Simulation summary

GGA-PBE predicts that Ba2HfZrO6 in Fm-3m has a computed energy gap of 3.38 eV. HSE predicts that orthorhombic PtS2O7 in Pnc2, No. 30 has a computed direct band gap of 3.63 eV. r²SCAN predicts that tetragonal Cs2(AsF6)F in P4/nmm, No. 129 has a mass per unit volume of 3.71 g/cm³, an energy above the convex hull of competing phases of 106 meV/atom and an atomization energy per atom of 3.64 eV/atom. r²SCAN predicts that orthorhombic YCd2 in Cmmm, No. 65 has a mass per unit volume of 7.11 g/cm³, an energy above the convex hull of competing phases of 102 meV/atom, an atomization energy per atom of 2.37 eV/atom and a D(E_F) of 0.63 per eV per atom. r²SCAN gives trigonal CaCO3 in P321, No. 150 a net magnetic moment μ of 0.00 μ_B/atom. r²SCAN+U gives tetragonal CaCo4O5 in I-4, No. 82 a V/N of 12.8 Å^3/atom. r²SCAN gives Hf2PdSb3 in P-4m2 a mass per unit volume of 10.37 g/cm³, an atomization energy per atom of 4.61 eV/atom and a D(E_F) of 0.45 per eV per atom. r²SCAN gives cubic MnMoO4 in F-43m, No. 216 an enthalpy of formation of -2.08 eV/atom. In experiments on MnMoO4 (C2/m), the formation enthalpy is -284.8 kcal/mol (298 K, solution calorimetry). r²SCAN predicts that hexagonal KCuTe in P-6m2, No. 187 has a net magnetic moment μ of 0.00 μ_B/atom. mBJ gives pyrargyrite Ag3SbS3 a computed TB-mBJ direct–fundamental bandgap difference ΔE_g of 0.56 eV. r²SCAN predicts that hexagonal ScTi6Ge in P-6m2, No. 187 has a V/N of 17.3 Å^3/atom. r²SCAN+rVV10 predicts that Os3IrAlSi3 in R3 (no spin) has a compression modulus of 234 GPa. HSE gives tetragonal FrIF in I4/mmm, No. 139 a computed direct band gap of 2.91 eV. r²SCAN+D4 gives tetragonal Th2RhAuBi2 in P-4m2, No. 115 an enthalpy of formation of -0.73 eV/atom. GGA-PBE predicts that monoclinic ScCrSi2S6 in P2/c, No. 13 has a net magnetic moment μ of 0.00 μ_B/atom. r²SCAN+U predicts that orthorhombic VOCl in Pmmn, No. 59 has a current spin polarization along the optimal direction of 0.0 %, a max. AM spin splitting of 0.00 eV and an average AM spin splitting of 0.000 eV.